Computed values

low-density a-InGaZnO₄ (ρ = 4.75 g/cm³), O atom (bonded to 2 In and 1 Ga; 2.42 Å from the defect) at interstitial H (charge +1; as a hydroxyl; nearest metals Zn at 2.6 Å, In at 2.6 Å, In at 2.7 Å, Ga at 3.3 Å and Ga at 3.6 Å) | LAK on r2SCAN geometries (remark: such values missed their lab check; a learned potential made the glass; includes a lasting rearrangement of the glass) | nuclear quadrupole coupling constant C_Q of ¹⁷O: 3.65 MHz
aluminum (Al) (space group Fm3̄m, cubic), Ru-F complex (substitutional Ru and off-center substitutional F on two Al sites), 108-site supercell | r²SCAN | distance between the ruthenium and fluorine atoms in the most energetically favorable arrangement found: 3.37 angstrom
amorphous In-Ga-Zn-O (In:Ga:Zn = 1:3:6), O atom (neighbours Ga at 1.84 Å (which has 4 O), Ga at 1.88 Å (4 O), Zn at 1.98 Å (4 O); 3.63 Å from the defect) at an O vacancy (charge 0; the missing O was bonded to 2 Ga and 1 Zn; nearest metals Ga at 1.3 Å, Ga at 1.3 Å, Zn at 3.0 Å, Zn at 3.0 Å and Zn at 3.5 Å), 1 eV broadening, energy scale calibrated to ZnO's measured peak | r2SCAN with a full core hole (remark: not checked against measurements; a learned potential made the glass; includes a lasting rearrangement of the glass) | O K-edge absorption cross section at the 1st of 3 peaks: 1.12 Mb | σ_abs at O K-edge peak 2 of 3: 1.06 Mb | photoabsorption cross-section σ at the 3rd of 3 O K-edge peaks: 0.47 Mb
the reaction NBN* → BN* + N* on Rh(211) | rev-vdW-DF2 (remark: not checked against measurements) | ΔEr (each adsorbed species calculated separately): -0.55 eV
atomic F adsorbed on bare monoclinic ZrO2(001), coverage 0.93 per nm² | rev-vdW-DF2//r2SCAN+rVV10 (remark: not checked against measurements; the surface is metastable, as it has a lower form; a bond of the surface opens) | adsorption energy, defined as E(adsorbate/surface) − E(surface) − E(free adsorbate): -3.63 eV | adsorption energy using one-half the total energy of free F₂ as the zero: -2.45 eV
monoclinic P21/c HfO₂ with 6.25% of the cation sites substituted by Mo and 3.12% left vacant for charge compensation, stress-free, one quasi-random Hf29Mo2O64 cell | GGA-PBEsol (remark: not checked against measurements) | average high-frequency dielectric constant ε∞: 5.20
substitutional Ti on the Al site at the metastable variant of the Σ5 (310)[001] symmetric tilt grain boundary in θ-CuAl₂, most stable site, one solute atom per 0.91 nm² | r²SCAN | shortest Ti-Al distance from the solute: 2.72 angstrom | shortest Ti-Cu distance from the solute: 2.85 angstrom | atomic volume of the Ti solute (Voronoi): 17.0 Å³
Heusler LiAg2In (space group Fm-3m), averaged over orientations, single crystal with fully diffuse surfaces | PBEsol + a Boltzmann size-effect model (remark: not checked against measurements; its bulk resistivity comes from a calculation that missed its lab check) | line resistivity at 295 K (5 nm CD, aspect ratio 1): 24.8 μΩ cm | line resistivity at 295 K (10 nm CD, aspect ratio 1): 15.8 μΩ cm | line resistivity at 295 K (20 nm CD, aspect ratio 1): 11.2 μΩ cm | line resistivity at 295 K (50 nm CD, aspect ratio 1): 8.47 μΩ cm
polar orthorhombic (Pca21) HfO2 with Si on 6.25% of the cation sites, stress-free, one quasi-random Hf30Si2O64 cell, uniform polarization reversal with oxygen crossing the cation planes, through Pbcm | GGA-PBEsol (remark: the same calculation in r2SCAN+rVV10 missed its lab check; real films switch at far lower fields) | Ec,int from the path's maximum slope, forward direction: 20.8 MV/cm | intrinsic coercive field from the maximum slope of the switching path, backward: 20.7 MV/cm
a-Al₂O₃ with a surface OH coverage of 7.2 per nm², reaction O-H* + WF6 → O-WF5* + HF, 1.11 nm² cell | optB88-vdW//r2SCAN+rVV10 (remark: r2SCAN+rVV10 missed its lab check on barriers; a higher saddle may lie on the way; includes a surface proton's move; one patch of a glass that a learned potential made; other bonds change too; the slab has a lower form) | surface reaction barrier starting from the adsorbed state: 1.03 eV
reaction AlH3(N(CH3)3)* → AlH2(N(CH3)3)* + H* on Al-terminated γ-TiAl(110) | r2SCAN+rVV10//rev-vdW-DF2 (remark: the same calculation in rev-vdW-DF2 missed its lab check; the slab's lower magnetic state isn't used) | barrier height from the adsorbed reactant to the transition state: 0.23 eV | apparent activation barrier, referenced to the gas-phase reactant: -1.94 eV
SiMe3(OMe) adsorbed on Si(100)-(2×1), with one Cl on each dimer atom, coverage 0.85 per nm², intact | ωB97M-V//r2SCAN+rVV10 (remark: not checked against measurements) | adsorption energy, defined as E(adsorbate/surface) − E(surface) − E(free adsorbate): -0.40 eV
reaction TiCpCl3* → TiCpCl2* + Cl* on Si-terminated C54-TiSi2(111) | rev-vdW-DF2 (remark: this method missed its lab check) | barrier height from the adsorbed reactant to the transition state: 0.39 eV | apparent activation barrier, referenced to the gas-phase reactant: -0.20 eV
4H-SiC (space group P63mc), Nb on C's site, on the 2a site with 4 Si neighbours at a mean 1.89 Å, in the growth that favours it most, with chemical potentials relative to the elements of -1.08 eV for Nb and -0.33 eV for C | r2SCAN with HSE06 band edges (remark: not converged with the cell's size; not checked against measurements) | ΔEf(q = +2) with the Fermi energy at the VBM: 5.90 eV | ΔEf(q = +1) with the Fermi energy at the VBM: 7.32 eV | ΔEf(q = -1) with the Fermi energy at the VBM: 12.64 eV | formation energy ΔEf with the Fermi level at the center of the bandgap: 8.89 eV
O vacancy with added S near the amorphous Al₂O₃/amorphous In₃GaZn₂O₈ interface, 0.4 Å into the amorphous In3GaZn2O8 from interface 1 | HSE (remark: one site in one model; a lower structure may be missing; the passivant doesn't stay bonded at the defect; includes a wider rearrangement of the stack; an unsure charge correction; not checked against measurements) | passivation reaction energy (negative if exothermic) exchanging atoms with orthorhombic S8 (Fermi level at mid-gap of amorphous In3GaZn2O8): -1.09 eV | ΔE for passivation by H₂S with H₂ released, negative if exothermic, EF at mid-gap of a-In₃GaZn₂O₈: -0.66 eV
amorphous In-Ga-Zn-O (In:Ga:Zn = 2:1:1), O atom (bonded to 2 In and 2 Zn; 3.73 Å from the defect) at an O vacancy (charge 0; the missing O was bonded to 1 In, 1 Ga and 1 Zn; nearest metals Ga at 1.5 Å, In at 1.7 Å, Zn at 2.0 Å, Ga at 3.1 Å and Zn at 3.5 Å) | r²SCAN (remark: such values missed their lab check; a learned potential made the glass) | nuclear quadrupole coupling constant C_Q of ¹⁷O: 2.56 MHz | η (EFG): 0.39